Simulation summary

Formula & Case & Functional & Remark & Transition-state C–H bond length for the bond being broken [angstrom] & Modulus of the imaginary harmonic frequency of the transition structure on a rigid slab [cm^-1] & net Bader charge on the adsorbate in the activated complex [e] & ZPE correction to the forward barrier [eV] \\
\hline
elementary step Mo(acac)3* → Mo(CH3C(O)CC(CH3)O)(acac)2* + H* on Mo(110) with 3.4 C2H5 nm⁻² preadsorbed & 1.75 nm² cell, acac: acetylacetonate & rev-vdW-DF2 & - & 1.53 & 971 & -3.11 & -0.12 \\
CH2CHCH2* → CH2CHCH* + H* on Ir(100) & - & rev-vdW-DF2 & - & 1.51 & 772 & -0.17 & -0.13 \\
decomposition of chemisorbed or physisorbed CH3CHCHC(CH3)O to surface-bound CH3CCHC(CH3)O and H on Al/Ru-terminated RuAl(110) & - & rev-vdW-DF2 & - & 1.56 & 805 & -1.17 & -0.17 \\
CHCHCCHCH2CHC* → CCHCH2CHCCHC* + H* on Pt(111) & - & rev-vdW-DF2 & - & 1.53 & 827 & -0.35 & -0.13 \\
reaction Ni(tmeda)Cl2* → Ni(CH3N(CH3)CH2CHN(CH3)CH3)Cl2* + H* on Al-terminated NiAl(100) & tmeda: tetramethylethylenediamine & rev-vdW-DF2 & the barrier may be far too high, as the path may not begin at the reactant's lowest pose; it probably has a faster way to split & 2.12 & 77 & -2.46 & -0.24 \\
reaction Rh(CH2CHCHCH2)(Cp)* → Rh(CH2CHCHCH)(Cp)* + H* on Rh(111) precovered with 10.2 O per nm² & surface cell area 1.57 nm² & rev-vdW-DF2 & - & 1.68 & 757 & 0.46 & -0.18 \\
the reaction NiCp(NO)* → Ni(cyclo[CCHCHCHCH])(NO)* + H* on Ni/Si-terminated NiSi(111) precovered with 4.3 I per nm² & 1.16 nm² cell & rev-vdW-DF2 & the barrier may be too high, as the path starts above the reactants' lowest state; the layer rearranges into a higher form than its reference, and a lower one may exist & 1.56 & 1315 & -2.51 & -0.19 \\